DFT results

At the OFR2 level, B1 indium arsenide (-3% [110] uniaxial strain) shows an average DOS within approximately ±0.2 eV of the Fermi level of 0.542 states/eV per atom, a mean magnitude of the group velocity on the Fermi surface of 7.913 10⁵ m/s and a uniaxial stress (tension positive) of -2.624 GPa.

At the optB88-vdW level, Au3InSnBi intermetallic (R3) ([11-20]–[1-100] shear strain: +5.4%) shows an average DOS within approximately ±0.2 eV of the Fermi level of 0.405 states/eV per atom.

At the MS2 level, the scandium hafnium titanium oxide ScHfTi2O4 (P2/m) (using the ScHfTi2N4 cell parameters) shows an average DOS within approximately ±0.2 eV of the Fermi level of 0.491 states/eV per atom.

At the r2SCAN-L level, RuAg intermetallic (P3m1) shows an average DOS within approximately ±0.2 eV of the Fermi level of 0.878 states/eV per atom, a spin polarization near the Fermi level of -9.22 % and a largest local spin magnetic moment μ_spin of 1.071 Bohr magnetons.

At the hybrid DFT (HSE06) level, VAu4 intermetallic (I4/mmm) shows an average DOS within approximately ±0.2 eV of the Fermi level of 0.440 states/eV per atom.

At the DFT-PBEsol level, the copper palladium nickel germanide CuPdNi2Ge2 (P4mm) shows an average DOS within approximately ±0.2 eV of the Fermi level of 0.505 states/eV per atom, an isotropically averaged Drude plasma energy of 4.744 eV, a basal-plane Drude plasma energy ħω_p of 5.198 eV, a Drude plasma energy ħω_p along the c axis of 3.671 eV, a ⟨ρλ⟩ (orientational average) of 11.75 10⁻¹⁶ Ω m² and a product of resistivity and electron mean free path in the ab plane of 10.33 10⁻¹⁶ Ω m².

According to r2SCAN+SOC, the magnesium silicide Mg3Si2 (P4/mbm) has an average DOS within approximately ±0.2 eV of the Fermi level of 0.249 states/eV per atom.

According to DFT (LDA), B19 PtTi (Pmma) (biaxially strained by +1% in the (001) plane) has an average DOS within approximately ±0.2 eV of the Fermi level of 1.068 states/eV per atom and a mean magnitude of the group velocity on the Fermi surface of 3.227 10⁵ m/s.

At the AM05 level, Nb3CrRu4 intermetallic (Im-3m) shows an average DOS within approximately ±0.2 eV of the Fermi level of 0.877 states/eV per atom, a spin polarization near the Fermi level of 32.71 % and a largest local spin magnetic moment μ_spin of 2.827 Bohr magnetons.

At the mBEEF level, AlMo4 (I4/m) shows an average DOS within approximately ±0.2 eV of the Fermi level of 0.539 states/eV per atom.

At the DFT-PBEsol level, Sb2CrO2S3 (I4/mmm) shows an average DOS within approximately ±0.2 eV of the Fermi level of 0.525 states/eV per atom, a spin polarization near the Fermi level of 26.49 %, a G_VRH of 46.42 GPa, a Hill Young's modulus EH of 120.2 GPa, an elastic stiffness c11 of 169.4 GPa and an elastic stiffness c12 of 102.4 GPa.

According to DFT (r2SCAN), Ti5Cu3 intermetallic (Im-3m) has an average DOS within approximately ±0.2 eV of the Fermi level of 1.665 states/eV per atom.

At the SCAN+rVV10 level, TiAuZn2 intermetallic (Fm-3m) shows an average DOS within approximately ±0.2 eV of the Fermi level of 0.721 states/eV per atom and a mean magnitude of the group velocity on the Fermi surface of 2.807 10⁵ m/s.

According to AM05, the hafnium tungsten gallium carbide HfWGaC (P-3m1) has an average DOS within approximately ±0.2 eV of the Fermi level of 0.344 states/eV per atom.

At the SCAN level, Heusler Co2MnSi (Fm-3m) (biaxially strained by +4.5% in the (110) plane, cell otherwise fixed) shows an average DOS within approximately ±0.2 eV of the Fermi level of 0.336 states/eV per atom, a mean magnitude of the group velocity on the Fermi surface of 5.038 10⁵ m/s, a spin polarization near the Fermi level of 81.10 % and a largest local spin magnetic moment μ_spin of 3.274 Bohr magnetons. Experiment gives unstrained Co2MnSi (Heusler, Fm-3m) an ordered moment of 3.57 μB (for Mn).

At the hybrid DFT (HSE06) level, Cu5Sn intermetallic (R32) shows an average DOS within approximately ±0.2 eV of the Fermi level of 0.224 states/eV per atom.

At the SOGGA11 level, SrHfCu4Al2 (P-6m2) (on the lattice of CaHfCu4Al2) shows an average DOS within approximately ±0.2 eV of the Fermi level of 0.513 states/eV per atom.

According to hybrid DFT (HSE06), LaNiAl3 intermetallic (I4mm) has an average DOS within approximately ±0.2 eV of the Fermi level of 0.406 states/eV per atom.

According to MS-B86bl, Zr6IrPd intermetallic (I4/mmm) has an average DOS within approximately ±0.2 eV of the Fermi level of 0.884 states/eV per atom.

According to DFT (r2SCAN), Al3GaN2As2 (P3m1) (using the GaAl3N2P2 cell parameters) has an average DOS within approximately ±0.2 eV of the Fermi level of 0.067 states/eV per atom.

At the DFT-PBEsol level, the gold indium selenide AuInSe2 (R-3m) shows an average DOS within approximately ±0.2 eV of the Fermi level of 0.109 states/eV per atom.

At the HSE06+D3(BJ) level, Ti2GeAsTe2 (P-4m2) shows an average DOS within approximately ±0.2 eV of the Fermi level of 0.286 states/eV per atom, a G_VRH of 46.19 GPa, a Hill Young's modulus EH of 111.8 GPa, an elastic stiffness c11 of 195.4 GPa, an elastic stiffness c12 of 70.33 GPa and an elastic stiffness c13 of 50.29 GPa.

At the MS0 level, Pt2Au (P-3m1) shows an average DOS within approximately ±0.2 eV of the Fermi level of 1.095 states/eV per atom and a mean magnitude of the group velocity on the Fermi surface of 4.482 10⁵ m/s.

According to TPSS, ReIr3 (P63/mmc) (remark: doubtful) has an average DOS within approximately ±0.2 eV of the Fermi level of 0.816 states/eV per atom.